Calculated properties

| Formula | Space group | System | Functional | Remark | Result |
|---|---|---|---|---|---|
| a-Al2O3 (7.2 OH/nm²) | - | inhibitor layer of butanoic acid (bound by nPrCOOH + OH* → C4H7O2* + H2O), 1.11 nm² cell | optB88-vdW//r²SCAN+rVV10 | r2SCAN+rVV10 missed its lab check on layers' densities and losses; one patch of a glass that a learned potential made; the slab has a lower form | areal density at saturation (limit: no sites left, or further molecules bound more than 1.0 eV less strongly than the first) 4.5 molecules per nm² |
| clean Si0.75Ge0.25(001)-2×1, strained to the lattice of Si (−1.0%) | - | reaction SiH4(g) → SiH3* + H* (dissociative adsorption; SiH3 goes to the Ge atom and H to the Si atom) at the two atoms of one dimer (bare Si and bare Ge), 2.36 nm² cell | HSE06-D3(BJ)//r²SCAN+rVV10 | r2SCAN+rVV10 missed its lab check on barriers; one random arrangement of the alloy | forward reaction barrier from the adsorbed state 0.48 eV; relative energy of the transition state (zero = separated reactants) -0.09 eV; ΔE‡_rev 1.87 eV; overall activation energy, largest rise from any state to a later one 0.48 eV |
| AlAs (aluminum arsenide) | - | nitrogen substitutional on arsenic, neutral, 1e20 defects/cm³ | PBEsol (partly with r²SCAN force constants) + T-matrix and Boltzmann transport | the same calculation in r2SCAN missed its lab check | relative reduction in κph (300 K) 45 %; additional thermal resistivity at 300 K 11 m K/kW |
| gas-phase dissociation GeMe3(O2CH)⁺ → GeMe3⁺ + O2CH | - | - | ωB97M-V//ωB97X-D3(BJ) | not checked against measurements | dissociation energy at 0 K 1.72 eV |
| reaction Cu(hfac)2(g) + 8/3 Al(CH3)3(g) → CuAl2(s) + 2/3 Al(hfac)(CH3)2(g) + 4/3 CF2CCHCCF(g) + 8/3 CO(g) + 4 CH4(g) + 4 HF(g) | - | hfac: hexafluoroacetylacetonate | ωB97M-V with measured sublimation enthalpies and rev-vdW-DF2's formation energy of the solid | this method missed its lab check | 298 K reaction enthalpy 3.63 eV |
| WC (tungsten carbide) | #187 | (11-20)-oriented surface, WC-type structure, 16.0 Å slab, relaxed in the 1×1 cell, cut between atomic planes 1.46 Å apart, with W and C outermost on both sides, for the outermost W atom | DFT (r2SCAN) | r2SCAN probably overstates the clean faces' magnetism | out-of-plane displacement Δz from the bulk site (positive outward) -0.11 angstrom; lateral atomic relaxation from the bulk-truncated position 0.09 angstrom; Bader effective charge Q 1.15 e; nearest W–C separation 2.032 angstrom; local magnetic moment 0.15 Bohr magnetons |
| InP (indium phosphide) | - | vanadium substitutional on indium, neutral, 2 unpaired electrons, 1e20 defects/cm³ | HSE06 (partly with r²SCAN force constants) + T-matrix and Boltzmann transport | the same calculation in r2SCAN missed its lab check; leaves out scattering by the defect's spin or reorientation | average rate of phonon scattering by defects at 0.5 THz 0.028 ns⁻¹; average rate of phonon scattering by defects at 1 THz 0.62 ns⁻¹; average rate of phonon scattering by defects at 1.5 THz 4.3 ns⁻¹; average rate of phonon scattering by defects at 2 THz 19 ns⁻¹; average rate of phonon scattering by defects at 3 THz 76 ns⁻¹ |
| clean Mo(110) surface | - | reaction MoCl5 → MoCl4* + Cl* at a full inhibitor layer of acetone (bound by acetone → C3H5O* + ½ H2; 4.6 per nm²), less one molecule per cell,, 1.54 nm² cell, gas at 10 Pa | transition-state theory on optB88-vdW//r²SCAN+rVV10 | not checked against measurements; from a constrained structure, not a true saddle; other bonds change too; the inhibitors move aside, over an unknown barrier; the product can fall back, so it assumes a further step that takes 1 s; with estimated vibrations | log10(r_net / s⁻¹) per site at 250 °C, competing reactions neglected -4.9; log10(r_net / s⁻¹) per site at 400 °C, competing reactions neglected -3.8; log10(r_net / s⁻¹) per site at 550 °C, competing reactions neglected -3.1 |
| a 5-layer stack of WS2 in AbA CaC BcB CbC BaB stacking | - | sites lettered from the bottom, anions in capitals | rev-vdW-DF2 with spin-orbit coupling | not checked against measurements | energy of the valence band top at the Gamma point measured from the vacuum level above -5.382 eV; VBM weight on layer 1 from the bottom 14 %; VBM weight on layer 2 from the bottom 40 %; VBM weight on layer 3 from the bottom 29 %; VBM weight on layer 4 from the bottom 14 %; VBM weight on layer 5 from the bottom 3 % |
| S_Ti in free-standing monolayer TiS3 | - | - | rev-vdW-DF2 | - | most stable charge state for EF at midgap 0.00 e |
| bare monoclinic WO3(001) | - | ordered monolayer of the phosphonic acid C12H27O3P (R-PO(OH)2 → RPO3H* + H*, R = dodecyl, H* on a surface anion) | optB88-vdW on rev-vdW-DF2 geometries | not checked against measurements; a small difference, which magnifies errors; at one density or more, protons moved, so the layer isn't quite the equation's product | differential reaction energy per molecule from 1.84 to 3.69 molecules/nm² (negative = favorable) -3.4 eV |
| one V adatom on a free-standing one-layer h-BN sheet with a single B vacancy whose 3 rim atoms are O in place of the host atoms | - | - | r²SCAN+rVV10 | not checked against measurements; assumes that the spin changes freely | out-of-plane migration barrier through the layer from the landing site 1.79 eV |